Simulation summary

* vacant O site near the boundary between non-crystalline Y2O3 and non-crystalline SiO2, distance to interface 1 = 2.7 Å, in a-Y2O3, Y coordination number 4: HSE06 (remark: one site in one model; a metastable level; the glass itself may hold the carrier; the defect moves or rebonds away from this site; a nearby site is lower; a lower state of another sort isn't counted; a lower structure may be missing; this method missed its lab check) trap energy E_T − E_V for the +2/+1 transition, with respect to the a-Y2O3 valence band 4.37 eV, thermodynamic transition level (+2/+1), energy below the conduction band minimum of amorphous Y2O3 0.78 eV, trap energy E_T − E_V for the +2/+1 transition, with respect to the a-SiO2 valence band 5.89 eV, thermodynamic transition level (+2/+1), energy below the conduction band minimum of amorphous SiO2 1.58 eV